We ran r²SCAN on the CrRaS₂ (100) surface (space group No. 129) (film thickness 9.2 Å) and found that its D(E) averaged from about 0.2 eV below to about 0.2 eV above EF is 0.312 states/eV per atom, its electron spin polarization in an energy window around EF is 100 % and its highest spin moment of any atom is 3.593 Bohr magnetons.
When the Ni₄Cr (001) surface (space group No. 87) (film thickness 5.2 Å) is calculated with DFT-LDA, the D(E) averaged from about 0.2 eV below to about 0.2 eV above EF is 1.586 states/eV per atom, the electron spin polarization in an energy window around EF is 33.01 % and the highest spin moment of any atom is 2.343 Bohr magnetons.
When the Ni₄Pd (110) surface (space group No. 87) (film thickness 8.0 Å) is calculated with r²SCAN, the D(E) averaged from about 0.2 eV below to about 0.2 eV above EF is 1.148 states/eV per atom, the electron spin polarization in an energy window around EF is -72.08 % and the highest spin moment of any atom is 1.045 Bohr magnetons.
We ran vdW-DF on NaO₃ (space group No. 44) and found that its D(E) averaged from about 0.2 eV below to about 0.2 eV above EF is 0.358 states/eV per atom and its average band velocity magnitude at EF is 2.099 10⁵ m/s.
When the Cu₂YbSi₂ (100) surface (space group No. 139) (film thickness 3.9 Å) is calculated with DFT-LDA (remark: doubtful), the D(E) averaged from about 0.2 eV below to about 0.2 eV above EF is 0.594 states/eV per atom.
When the Ag₄Pt₇ (001) surface (space group No. 12) (film thickness 6.7 Å) is calculated with GGA-PBEsol, the D(E) averaged from about 0.2 eV below to about 0.2 eV above EF is 1.085 states/eV per atom.
We ran r²SCAN on LaIrNi2 (space group R3m) and found that its D(E) averaged from about 0.2 eV below to about 0.2 eV above EF is 0.618 states/eV per atom and its average band velocity magnitude at EF is 3.327 10⁵ m/s.
We ran optB88-vdW on the InBaP (100) surface (space group No. 62) (film thickness 15.2 Å) and found that its D(E) averaged from about 0.2 eV below to about 0.2 eV above EF is 0.418 states/eV per atom.
When the V₃Ti (001) surface (space group No. 63) (film thickness 6.3 Å) is calculated with r²SCAN, the D(E) averaged from about 0.2 eV below to about 0.2 eV above EF is 1.340 states/eV per atom.
We ran GGA-PBEsol on the (110) surface of La2AgCu (space group Pmc21) (11.0 Å film) and found that its D(E) averaged from about 0.2 eV below to about 0.2 eV above EF is 1.111 states/eV per atom.
When the (11-20) surface of AgCu (space group R-3m) (8.3 Å film) is calculated with rMS-RPBEl (remark: doubtful), the D(E) averaged from about 0.2 eV below to about 0.2 eV above EF is 0.318 states/eV per atom.
When the GaNiV₄ (010) surface (space group No. 65) (film thickness 6.2 Å) is calculated with GGA-PBEsol, the D(E) averaged from about 0.2 eV below to about 0.2 eV above EF is 1.501 states/eV per atom.
When the In₂NiDy (001) surface (space group No. 63) (film thickness 3.7 Å) is calculated with WC, the D(E) averaged from about 0.2 eV below to about 0.2 eV above EF is 5.192 states/eV per atom, the electron spin polarization in an energy window around EF is -77.44 % and the highest spin moment of any atom is 4.577 Bohr magnetons.
When the (110) surface of NbCr (space group Pm-3m) (4.3 Å film) is calculated with r2SCAN+rVV10, the D(E) averaged from about 0.2 eV below to about 0.2 eV above EF is 1.005 states/eV per atom, the electron spin polarization in an energy window around EF is -22.88 % and the highest spin moment of any atom is 2.520 Bohr magnetons.
When the GaAgSc₂ (110) surface (space group No. 123) (film thickness 9.3 Å) is calculated with DFT-LDA, the D(E) averaged from about 0.2 eV below to about 0.2 eV above EF is 1.009 states/eV per atom.
When the (110) surface of CdSn3Se4 (space group P4/mmm) (8.8 Å film) is calculated with BLYP, the D(E) averaged from about 0.2 eV below to about 0.2 eV above EF is 0.043 states/eV per atom.